Computed values

We ran HSE on Ba3Ca2Si2N6 (C2/c) and found that its calculated direct band gap is 2.77 eV.
When Zn2GeS4 (I-42m) is calculated with r²SCAN, the calculated direct band gap is 2.95 eV.
When CuAl2AsSe2 (I-4m2) is calculated with HSE, the calculated direct band gap is 1.83 eV and the calculated E_g (with SOC) is 1.77 eV.
We ran HSE on Te2SeO7 (Pmn21) and found that its calculated direct band gap is 4.62 eV.
We ran HSE on RbRh5S8 (C2/m) and found that its calculated direct band gap is 1.78 eV, its mass per unit volume is 5.41 g/cm^3 and its energy relative to the most stable decomposition products is -5 meV per atom.
We ran HSE on Hg3BeSe4 (I-42m) and found that its calculated direct band gap is 0.80 eV.
When Na2InCl5 (Cmcm) is calculated with HSE, the calculated direct band gap is 4.35 eV and the calculated E_g (with SOC) is 4.23 eV.
When dolomite-type MgSn(BO3)2 is calculated with HSE, the calculated direct band gap is 5.93 eV.
We ran HSE on K5SnAs3 (P2_1/c) and found that its calculated direct band gap is 1.30 eV.
We ran HSE on YCrTeO6 (P-31c) and found that its calculated direct band gap is 4.64 eV and its calculated E_g (with SOC) is 4.49 eV.
When BiMg2InO6 (R3) is calculated with HSE, the calculated direct band gap is 2.66 eV and the calculated E_g (with SOC) is 2.62 eV.
We ran HSE on Ga4VO8 (C2/m) and found that its calculated direct band gap is 3.19 eV, its mass per unit volume is 5.32 g/cm^3 and its energy relative to the most stable decomposition products is -6 meV per atom.
When cubic perovskite RbPbCl3 (Pm-3m) is calculated with HSE, the calculated direct band gap is 2.76 eV.
We ran HSE on Li4ZnN2 (Immm) and found that its calculated direct band gap is 2.35 eV.
We ran r²SCAN on SrMgF4 (Cmc2_1) and found that its calculated direct band gap is 7.79 eV.
We ran HSE on AgSb2F12 (P-1) and found that its calculated direct band gap is 2.92 eV and its calculated E_g (with SOC) is 2.91 eV.
We ran HSE on SrGe(BO3)2 (R-3) and found that its calculated direct band gap is 6.84 eV and its calculated E_g (with SOC) is 6.50 eV.
When BaCdPF (P4/nmm) is calculated with HSE, the calculated direct band gap is 1.86 eV, the mass per unit volume is 5.52 g/cm^3 and the energy relative to the most stable decomposition products is 7 meV per atom.
We ran HSE on SrV2O5 (Pmmn) and found that its calculated direct band gap is 3.37 eV, its mass per unit volume is 4.15 g/cm^3 and its energy relative to the most stable decomposition products is -22 meV per atom.
When Y2Se3 (Fddd) is calculated with HSE, the calculated direct band gap is 2.12 eV.
Measurements on Cu2CdSnTe4 (I-42m) find a density of 6.1318 g/cm³ (tetragonal, calculated from lattice parameters, X-ray diffraction). We ran HSE06+D3 on stannite Cu2CdSnTe4 and found that its calculated direct band gap is 0.88 eV, its calculated E_g (with SOC) is 0.62 eV, its mass per unit volume is 6.25 g/cm^3 and its energy relative to the most stable decomposition products is -1 meV per atom.
When MoSi2-type FeAl2 (I4/mmm) (no spin) is calculated with r²SCAN, the calculated direct band gap is 0.74 eV.
We ran HSE on BaSrCa2Si2O8 (P-3) and found that its calculated direct band gap is 5.86 eV.
When InSiS3 (P-31m) is calculated with HSE, the calculated direct band gap is 2.91 eV.
We ran HSE on MgBeSe2 (I-42d) and found that its calculated direct band gap is 3.62 eV.
When FeC6N2H6S2Cl2 (C2/c) is calculated with HSE, the calculated direct band gap is 3.00 eV.
When scheelite-type BaWO4 (I41/a) is calculated with r²SCAN+U, the calculated direct band gap is 5.33 eV.
We ran HSE on Ho3O4Cl (Cmcm) (remark: 4f levels left out) and found that its calculated direct band gap is 5.66 eV.
When LiCaAs (Pnma) is calculated with HSE, the calculated direct band gap is 1.80 eV.
We ran HSE on anti-Ruddlesden-Popper Ca4Sb2O (I4/mmm) and found that its calculated direct band gap is 1.84 eV.
We ran HSE on C9H11O2N3S (Cc) and found that its calculated direct band gap is 3.36 eV.
We ran HSE on orthorhombic perovskite CaZrO3 and found that its calculated direct band gap is 5.64 eV.